{"formula": "NaNb3O5F6", "sg": "C2/c", "xc": "r2SCANh", "formation energy [eV atom⁻¹]": -3.2}
{"formula": "Na2MgCd3Al2Te8", "sg": "P-4", "xc": "HSE06", "formation energy [eV atom⁻¹]": -0.8}
{"formula": "LaAc3Al4O12", "sg": "P4/mmm", "xc": "HSE06", "formation energy [eV atom⁻¹]": -3.4}
{"formula": "PbCd(BO3)2", "sg": "R-3", "xc": "r2SCAN+rVV10", "formation energy [eV atom⁻¹]": -1.9}
{"formula": "Sc6IrO12", "sg": "R-3", "xc": "r²SCAN", "formation energy [eV atom⁻¹]": -3.2}
{"formula": "CaMgMn2O4", "sg": "Pmmn", "xc": "r²SCAN", "formation energy [eV atom⁻¹]": -2.4}
{"formula": "V11ReSi4", "sg": "P-4m2", "xc": "r²SCAN", "formation energy [eV atom⁻¹]": -0.5}
{"formula": "NiCoO2", "sg": "P21/m", "xc": "r²SCAN", "formation energy [eV atom⁻¹]": -1.1}
{"formula": "ilmenite-type MgIrO3", "xc": "r²SCAN", "formation energy [eV atom⁻¹]": -1.6}
{"formula": "ZnAl2S4", "sg": "Fd-3m", "xc": "r2SCAN+rVV10", "formation energy [eV atom⁻¹]": -1.2}
{"formula": "CsPt10As3", "sg": "Amm2", "xc": "r²SCAN", "formation energy [eV atom⁻¹]": -0.3}
{"formula": "YNbB4", "sg": "P6/mmm", "xc": "r²SCAN", "formation energy [eV atom⁻¹]": -0.8}
{"formula": "Pd2Be3Si", "sg": "R-3m", "xc": "r²SCAN", "formation energy [eV atom⁻¹]": -0.4}
{"formula": "TiNbS4", "sg": "C2/m", "xc": "rev-vdW-DF2", "formation energy [eV atom⁻¹]": -1.3}
{"formula": "Y2Hf3O9", "sg": "P-1", "xc": "r²SCAN", "formation energy [eV atom⁻¹]": -3.9}
{"formula": "Zr4C3", "sg": "C2/m", "xc": "GGA-PBEsol", "formation energy [eV atom⁻¹]": -0.9}